First-principles data

Task: estimate the r2SCAN with a full core hole result for an O atom (neighbours Ga at 1.93 Å (which has 4 O), Ga at 2.01 Å (4 O), Zn at 2.10 Å (4 O), Zn at 2.12 Å (4 O); 2.54 Å from the defect) at an O vacancy (charge +2; the missing O was bonded to 2 Ga and 1 Zn; nearest metals Ga at 2.0 Å, Ga at 2.4 Å, Zn at 2.9 Å, Ga at 3.0 Å and Zn at 3.7 Å) in amorphous Ga-Zn mixed oxide with a molar Ga-to-Zn ratio of 2:1 (remark: such values missed their lab check; a learned potential made the glass; includes a lasting rearrangement of the glass).
Answer: shift of the onset of the O K-edge absorption (relative to the same atom without the defect) 0.29 eV and shift of the centroid of the O K-edge absorption (relative to the same atom without the defect) -0.29 eV

Q: What does r2SCAN with half a core hole give for an O atom (of a hydroxyl; neighbours Zn at 2.01 Å (which has 4 O), In at 2.21 Å (5 O), Zn at 2.23 Å (4 O); H at 0.971 Å; 0.97 Å from the defect) at interstitial H (charge +1; as a hydroxyl; nearest metals Zn at 2.4 Å, In at 2.5 Å, Zn at 2.6 Å, Ga at 2.8 Å and Zn at 3.5 Å) in a-In–Ga–Zn–O with cation ratio In:Ga:Zn = 1:3:2 (remark: such values missed their lab check; a learned potential made the glass)?
A: The shift of the onset of the O K-edge absorption (relative to the same atom without the defect) is 2.31 eV and the shift of the centroid of the O K-edge absorption (relative to the same atom without the defect) is 1.30 eV.

Task: estimate the r2SCAN with half a core hole result for an O atom (of a hydroxyl; neighbours Ga at 2.02 Å (which has 5 O), Ga at 2.15 Å (5 O), In at 2.32 Å (6 O); H at 0.991 Å; 0.99 Å from the defect) at interstitial H (charge +1; as a hydroxyl; nearest metals Ga at 2.5 Å, Ga at 2.6 Å, In at 2.8 Å, Ga at 2.8 Å and Ga at 2.8 Å) in amorphous In-Ga oxide (In:Ga = 1:5) (remark: such values missed their lab check; a learned potential made the glass; includes a lasting rearrangement of the glass).
Answer: shift of the onset of the O K-edge absorption (relative to the same atom without the defect) 1.61 eV and shift of the centroid of the O K-edge absorption (relative to the same atom without the defect) 0.88 eV

Q: What does r2SCAN with half a core hole give for an O atom (neighbours Ga at 1.83 Å (which has 4 O), Zn at 1.88 Å (3 O), Zn at 1.90 Å (3 O); 3.28 Å from the defect) at an O vacancy (charge 0; the missing O was bonded to 1 In and 2 Zn; nearest metals In at 1.7 Å, Zn at 1.7 Å, Zn at 2.9 Å, Ga at 3.1 Å and Ga at 3.3 Å) in amorphous InGaZnO4 of low density (5.24 g/cm³) (remark: such values missed their lab check; a learned potential made the glass)?
A: The shift of the onset of the O K-edge absorption (relative to the same atom without the defect) is 0.33 eV and the shift of the centroid of the O K-edge absorption (relative to the same atom without the defect) is 0.06 eV.

Q: What does LAK with a full core hole on r2SCAN geometries give for an O atom (of a hydroxyl; neighbours Ga at 1.87 Å (which has 4 O), In at 2.07 Å (6 O); H at 1.019 Å; 1.02 Å from the defect) at interstitial H (charge +1; as a hydroxyl; nearest metals Ga at 2.4 Å, In at 2.6 Å, In at 2.9 Å, In at 2.9 Å and In at 3.1 Å) in a-In–Ga–Zn–O with cation ratio In:Ga:Zn = 3:2:1 (remark: such values missed their lab check; a learned potential made the glass; includes a lasting rearrangement of the glass)?
A: The shift of the onset of the O K-edge absorption (relative to the same atom without the defect) is 1.73 eV and the shift of the centroid of the O K-edge absorption (relative to the same atom without the defect) is 1.58 eV.

Task: estimate the r2SCAN with half a core hole result for an O atom (of a hydroxyl; neighbours Ga at 1.89 Å (which has 5 O), Zn at 1.93 Å (4 O); H at 0.995 Å; 0.99 Å from the defect) at interstitial H (charge +1; as a hydroxyl; nearest metals Ga at 2.3 Å, Zn at 2.4 Å, Ga at 2.8 Å, In at 3.1 Å and Zn at 3.2 Å) in a-In–Ga–Zn–O with cation ratio In:Ga:Zn = 4:2:3 (remark: such values missed their lab check; a learned potential made the glass).
Answer: shift of the onset of the O K-edge absorption (relative to the same atom without the defect) 1.49 eV and shift of the centroid of the O K-edge absorption (relative to the same atom without the defect) 1.06 eV

Task: estimate the r2SCAN with a full core hole result for an O atom (neighbours Ga at 1.86 Å (which has 4 O), In at 2.23 Å (5 O), In at 2.26 Å (6 O), In at 2.59 Å (6 O); 2.4 Å from the defect) at an O vacancy (charge +2; the missing O was bonded to 3 In and 1 Ga; nearest metals In at 1.9 Å, In at 2.2 Å, Ga at 2.4 Å, In at 2.6 Å and In at 3.3 Å) in amorphous In-Ga mixed oxide with a molar In-to-Ga ratio of 3:1 (remark: such values missed their lab check; a learned potential made the glass).
Answer: shift of the onset of the O K-edge absorption (relative to the same atom without the defect) -0.42 eV and shift of the centroid of the O K-edge absorption (relative to the same atom without the defect) -0.66 eV

Q: What does r2SCAN with half a core hole give for an O atom (of a hydroxyl; neighbours Zn at 2.10 Å (which has 4 O), In at 2.18 Å (6 O), In at 2.35 Å (5 O); H at 0.996 Å; 1.0 Å from the defect) at interstitial H (charge +1; as a hydroxyl; nearest metals Zn at 2.2 Å, Zn at 2.5 Å, In at 2.6 Å, In at 2.8 Å and In at 2.8 Å) in a-In–Ga–Zn–O with cation ratio In:Ga:Zn = 1:1:2 (remark: such values missed their lab check; a learned potential made the glass)?
A: The shift of the onset of the O K-edge absorption (relative to the same atom without the defect) is 1.78 eV and the shift of the centroid of the O K-edge absorption (relative to the same atom without the defect) is 1.22 eV.

Task: estimate the r2SCAN with half a core hole result for an O atom (neighbours Ga at 1.88 Å (which has 4 O), Ga at 1.88 Å (5 O), In at 2.20 Å (5 O); 2.26 Å from the defect) at an O vacancy (charge +2; the missing O was bonded to 2 In and 2 Ga; nearest metals In at 2.0 Å, Ga at 2.3 Å, Ga at 2.4 Å, In at 2.5 Å and In at 3.5 Å) in amorphous In-Ga mixed oxide with a molar In-to-Ga ratio of 1:2 (remark: such values missed their lab check; a learned potential made the glass).
Answer: shift of the onset of the O K-edge absorption (relative to the same atom without the defect) -0.54 eV and shift of the centroid of the O K-edge absorption (relative to the same atom without the defect) 0.16 eV

Q: What does LAK with a full core hole on r2SCAN geometries give for the O atom (of those within 4 Å) whose 1s level changes most at an O vacancy (charge +2) in a-In–Ga–Zn–O with cation ratio In:Ga:Zn = 2:1:3 (remark: such values missed their lab check; a learned potential made the glass; some sites include a lasting rearrangement of the glass)?
A: The shift of the onset of the O K-edge absorption (relative to the same atom without the defect, mean over the 3 sites where it's bonded to 3 In and 1 Zn) is -0.30 eV, the shift of the onset of the O K-edge absorption (relative to the same atom without the defect, mean over the 5 sites where it's bonded to 1 In, 1 Ga and 2 Zn) is -0.27 eV, the shift of the onset of the O K-edge absorption (relative to the same atom without the defect, mean over the 7 sites where it's bonded to 1 In and 3 Zn) is -0.25 eV, the shift of the centroid of the O K-edge absorption (relative to the same atom without the defect, mean over 30 sites) is -0.07 eV, the shift of the centroid of the O K-edge absorption (relative to the same atom without the defect, lowest of 30 sites) is -0.61 eV and the shift of the centroid of the O K-edge absorption (relative to the same atom without the defect, highest of 30 sites) is 0.57 eV.

Q: What does LAK with a full core hole on r2SCAN geometries give for an O atom (neighbours Ga at 1.89 Å (which has 4 O), Zn at 1.97 Å (4 O), Zn at 2.01 Å (4 O), In at 2.25 Å (6 O); 3.89 Å from the defect) at an O vacancy (charge +2; the missing O was bonded to 1 In, 1 Ga and 1 Zn; nearest metals Zn at 2.7 Å, Zn at 2.7 Å, Ga at 2.8 Å, In at 3.1 Å and Ga at 3.6 Å) in a-In–Ga–Zn–O with cation ratio In:Ga:Zn = 2:1:2 (remark: such values missed their lab check; a learned potential made the glass; includes a lasting rearrangement of the glass)?
A: The shift of the onset of the O K-edge absorption (relative to the same atom without the defect) is 0.97 eV and the shift of the centroid of the O K-edge absorption (relative to the same atom without the defect) is 0.17 eV.

Q: What does r2SCAN with a full core hole give for an O atom (of a hydroxyl; neighbours Ga at 1.87 Å (which has 4 O), In at 2.16 Å (5 O); H at 0.996 Å; 1.0 Å from the defect) at interstitial H (charge +1; as a hydroxyl; nearest metals Ga at 2.3 Å, Ga at 2.5 Å, In at 2.7 Å, In at 2.8 Å and Ga at 3.3 Å) in amorphous In-Ga oxide (In:Ga = 1:1) (remark: such values missed their lab check; a learned potential made the glass; includes a lasting rearrangement of the glass)?
A: The shift of the onset of the O K-edge absorption (relative to the same atom without the defect) is 1.58 eV and the shift of the centroid of the O K-edge absorption (relative to the same atom without the defect) is 1.19 eV.